HISS gives Sc2In2YN5 [C2/m] a calculated minimum direct band gap of 3.167 eV.
HSE06+D3 gives Sn3ZnO4 [Amm2] a calculated minimum direct band gap of 2.768 eV.
Experiment gives unstrained TiO2 (anatase, I41/amd) a smallest direct gap of 3.5 eV. DD-RSH-CAM gives anatase TiO2 [I41/amd] (-0.8% uniaxial strain along [001]) a calculated minimum direct band gap of 5.028 eV.
evGW0@PBEsol predicts that Ga5Sc3N8 [P3m1] (at the lattice parameters of Ga5Al3N8) has a calculated minimum direct band gap of 4.329 eV.
DSH gives Mg3ZnGe2O8 [P-3m1] a calculated minimum direct band gap of 6.956 eV.
PBEsol predicts that Sc3In3GaN7 [R3m] (+1% biaxial strain in the (0001) plane, other dimensions held) has a calculated minimum direct band gap of 0.911 eV.
TASK gives Y2PdZnO6 [R-3] a calculated minimum direct band gap of 2.147 eV.
rVV10 predicts that CaAgSeI [R-3m] (at the lattice parameters of CaAgTeI) has a calculated minimum direct band gap of 1.297 eV.
HSE06 gives MgZnSe2 [R-3m] (-3.6% equibiaxial strain in (10-10)) a calculated minimum direct band gap of 1.558 eV.
GW (G0W0@r2SCAN) predicts that Rb2CsKAg4S4 [C2/m] (+1% equibiaxial strain in (100)) has a calculated minimum direct band gap of 1.293 eV.
DD-PBE0 gives cotunnite-type SrH2 [Pnma] a calculated minimum direct band gap of 5.541 eV.
HSE06 gives In2GaAl3N6 [P3m1] a calculated minimum direct band gap of 1.897 eV.
HSE06+D3(BJ) gives Y2Cl2I3Br [P1] (at the lattice parameters of Sc2Cl2I3Br) a calculated minimum direct band gap of 3.343 eV.
DD-PBE0 predicts that GaAlS2Se [Cm] (uniaxial strain ∥ [010]: -1.2%) has a calculated minimum direct band gap of 3.245 eV.
r²SCAN predicts that Ca3AsF3 [P21/m] has a calculated minimum direct band gap of 1.081 eV.
DD-RSH-CAM predicts that Sr4SnS5 [I4/mmm] has a calculated minimum direct band gap of 1.360 eV.